First-principles data

With PBEsol, we obtain for Co₄PdNi in P6̄m2 an incompressibility of 228 GPa. With HSE06, we obtain for CuAgCdSiSe2Te2 in Aem2 a volumetric mass density of 5.565 g/cm3, an average nearest-neighbor distance of 2.478 angstrom, a unit-cell edge length a of 8.501 angstrom, a lattice constant b of 8.611 angstrom and a c-axis lattice parameter of 11.82 angstrom. With SCAN, we obtain for Cu₂AuSn in P4/mmm a density of states N(E) averaged over approximately E_F ± 0.2 eV of 0.284 states/eV per atom and an average Fermi velocity of 11.03 10⁵ m/s. With PBEsol, we obtain for FeS₂I in C2/m ((001) plane strained biaxially by +1.5%) a distance from iron to the furthest atom in its first coordination sphere of 2.276 angstrom and a strain component in the direction normal to (001) of -0.872 %. With r2SCAN+rVV10, we obtain for NiSn₈ in P6̄2m a density of states N(E) averaged over approximately E_F ± 0.2 eV of 0.434 states/eV per atom. With rVV10, we obtain for C₂H₈N₄O₃ in P2₁/c (at 1.5 GPa) (remark: without LO-TO splitting) a highest optical phonon frequency at Γ of 3406 cm^-1. Calculations on CrRu₅ in Cmmm with PBEsol+DMFT yield a calculated energy gap of 0.00 eV. Calculations on Ta3NbW2Ag2 in Pmm2 (at 3 GPa) with SOGGA yield a density of states N(E) averaged over approximately E_F ± 0.2 eV of 0.817 states/eV per atom. Calculations on FePt4Zn in P4/mmm with PBEsol yield a formation energy per atom of -0.29 eV atom⁻¹. With PBEsol, we obtain for Li7In in P-1 (remark: without LO-TO splitting) a highest optical phonon frequency at Γ of 350 cm^-1. Calculations on ZrCo₆Ge₄Si₂ in P6̄m2 ((0001) plane strained biaxially by +2%) with SCAN yield a calculated energy gap of 0.00 eV. Calculations on Sr₆SbP₅ in P31m with r2SCAN yield a formation energy per atom of -1.19 eV atom⁻¹.